TeSO4 in Ima2 by PBEsol -> average volume per atom 14.8 Å3/atom
ZrTiV3Ir in R3m by PET-MAD-S 1.6 (machine-learned potential) -> average volume per atom 15.9 Å3/atom